First-principles data

DFT (r2SCAN) run on CuGeSiP3 in Cm, monoclinic, (010) surface plane, 5.6 Å thick film finished: average nearest-neighbor distance ⟨d_NN⟩ = 2.248 Å, vertical distance between the film's topmost and bottommost nuclei = 4.460 Å, shortest nearest-neighbor distance = 2.195 Å
DFT (r2SCAN) run on Hf4NiGe in I422, tetragonal, (100) surface plane, 9.7 Å thick film finished: average nearest-neighbor distance ⟨d_NN⟩ = 2.671 Å, vertical distance between the film's topmost and bottommost nuclei = 8.129 Å, shortest nearest-neighbor distance = 2.579 Å
hybrid DFT (HSE06) run on SrCa2Te3 in Immm, orthorhombic, (010) surface plane, 9.6 Å thick film finished: average nearest-neighbor distance ⟨d_NN⟩ = 3.181 Å, vertical distance between the film's topmost and bottommost nuclei = 6.705 Å, shortest nearest-neighbor distance = 3.109 Å
DFT (r2SCAN) run on LaAuIn in Pnma, orthorhombic, (010) surface plane, 9.6 Å thick film finished: average nearest-neighbor distance ⟨d_NN⟩ = 2.926 Å, vertical distance between the film's topmost and bottommost nuclei = 7.736 Å, shortest nearest-neighbor distance = 2.765 Å
hybrid DFT (HSE06) run on Rb2PoBr6 in Fm-3m, cubic, (111) surface plane, 6.2 Å thick film finished: average nearest-neighbor distance ⟨d_NN⟩ = 2.942 Å, vertical distance between the film's topmost and bottommost nuclei = 3.166 Å, shortest nearest-neighbor distance = 2.761 Å
DFT (r2SCAN) run on MgPtPd4 in Cmmm, (010) surface, 5.8 Å film finished: average nearest-neighbor distance ⟨d_NN⟩ = 2.727 Å, vertical distance between the film's topmost and bottommost nuclei = 3.790 Å, shortest nearest-neighbor distance = 2.726 Å
DFT-PBEsol run on Ta5Mo2, (0001) film, ≈13-Å-thick layer, film plane {111} in the underlying cubic frame, outermost Ta exchanged for Nb finished: average nearest-neighbor distance ⟨d_NN⟩ = 2.666 Å, distance between the outermost atomic planes = 11.59 Å, separation between a replacement atom and the closest atom in the rest of the thin film = 2.584 Å
hybrid DFT (HSE06) run on Zn3SSe2 in Cc, monoclinic, (010) surface plane, 11.8 Å thick film finished: average nearest-neighbor distance ⟨d_NN⟩ = 2.354 Å, vertical distance between the film's topmost and bottommost nuclei = 10.28 Å, shortest nearest-neighbor distance = 2.272 Å
DFT (r2SCAN) run on ZrTi3Nb3 in P21/m, (010) surface, 11.8 Å film finished: average nearest-neighbor distance ⟨d_NN⟩ = 2.684 Å, vertical distance between the film's topmost and bottommost nuclei = 9.681 Å, shortest nearest-neighbor distance = 2.522 Å
DFT-PBEsol run on NbMnIrAl in F-43m, cubic, (110) surface plane, 10.7 Å thick film finished: average nearest-neighbor distance ⟨d_NN⟩ = 2.583 Å, vertical distance between the film's topmost and bottommost nuclei = 8.796 Å, shortest nearest-neighbor distance = 2.526 Å
DFT-PBEsol run on LaAu3Ge in Cm, monoclinic, (010) surface plane, 13.0 Å thick film finished: average nearest-neighbor distance ⟨d_NN⟩ = 2.647 Å, vertical distance between the film's topmost and bottommost nuclei = 11.96 Å, shortest nearest-neighbor distance = 2.486 Å
DFT (r2SCAN) run on VW in Fd-3m, cubic, (001) surface plane, 12.2 Å thick film finished: average nearest-neighbor distance ⟨d_NN⟩ = 2.621 Å, vertical distance between the film's topmost and bottommost nuclei = 10.68 Å, shortest nearest-neighbor distance = 2.571 Å
DFT-PBEsol run on CaGeO3 perovskite in Pnma, (001) surface, 7.9 Å film finished: average nearest-neighbor distance ⟨d_NN⟩ = 1.942 Å, vertical distance between the film's topmost and bottommost nuclei = 7.188 Å, shortest nearest-neighbor distance = 1.760 Å
DFT (r2SCAN) run on Z-phase TaCrN in P4/nmm, tetragonal, (100) surface plane, 12.0 Å thick film finished: average nearest-neighbor distance ⟨d_NN⟩ = 2.084 Å, vertical distance between the film's topmost and bottommost nuclei = 10.58 Å, shortest nearest-neighbor distance = 1.976 Å
DFT-PBEsol run on SrLaAgIn, (110) film, about 8 Å thick, with Al for the outermost In finished: average nearest-neighbor distance ⟨d_NN⟩ = 3.197 Å, distance between the outermost atomic planes = 5.910 Å, separation between a replacement atom and the closest atom in the rest of the thin film = 3.224 Å
DFT-PBEsol run on La2ScGe2, (100) film, thickness t ≈ 8 Å (ordered-cell indices), Y substitution at the outermost La sites finished: average nearest-neighbor distance ⟨d_NN⟩ = 2.801 Å, distance between the outermost atomic planes = 5.910 Å, separation between a replacement atom and the closest atom in the rest of the thin film = 2.939 Å
DFT (r2SCAN) run on Ag4Al3 in Cm, monoclinic, (010) surface plane, 4.4 Å thick film finished: average nearest-neighbor distance ⟨d_NN⟩ = 2.709 Å, vertical distance between the film's topmost and bottommost nuclei = 2.967 Å, shortest nearest-neighbor distance = 2.666 Å
DFT (r2SCAN) run on La2GaAl2Ge in P-6m2, hexagonal, (11-20) surface plane, 4.3 Å thick film finished: average nearest-neighbor distance ⟨d_NN⟩ = 2.698 Å, vertical distance between the film's topmost and bottommost nuclei = 2.675 Å, shortest nearest-neighbor distance = 2.404 Å
hybrid DFT (HSE06) run on CsNaPo in P4/nmm, (100) surface, 10.7 Å film finished: average nearest-neighbor distance ⟨d_NN⟩ = 3.349 Å, vertical distance between the film's topmost and bottommost nuclei = 8.218 Å, shortest nearest-neighbor distance = 3.075 Å
DFT-PBEsol run on Ti6Co5Cu in Immm, orthorhombic, (001) surface plane, 18.8 Å thick film finished: average nearest-neighbor distance ⟨d_NN⟩ = 2.488 Å, vertical distance between the film's topmost and bottommost nuclei = 16.90 Å, shortest nearest-neighbor distance = 2.352 Å
DFT (r2SCAN) run on Ba2LaRh in P4/nmm, tetragonal, (101) surface plane, 8.0 Å thick film finished: average nearest-neighbor distance ⟨d_NN⟩ = 3.106 Å, vertical distance between the film's topmost and bottommost nuclei = 7.022 Å, shortest nearest-neighbor distance = 2.566 Å
DFT (r2SCAN) run on Ti4Ag3 in I4/mmm, (110) surface, 4.1 Å film finished: average nearest-neighbor distance ⟨d_NN⟩ = 2.729 Å, vertical distance between the film's topmost and bottommost nuclei = 2.030 Å, shortest nearest-neighbor distance = 2.674 Å
DFT-PBEsol run on Pd2GeSi in P2_1, monoclinic, (100) surface plane, 4.9 Å thick film finished: average nearest-neighbor distance ⟨d_NN⟩ = 2.454 Å, vertical distance between the film's topmost and bottommost nuclei = 3.347 Å, shortest nearest-neighbor distance = 2.392 Å
DFT-PBEsol run on NpRh2Ge2 in I4/mmm, tetragonal, (100) surface plane, 6.1 Å thick film finished: average nearest-neighbor distance ⟨d_NN⟩ = 2.529 Å, vertical distance between the film's topmost and bottommost nuclei = 4.276 Å, shortest nearest-neighbor distance = 2.369 Å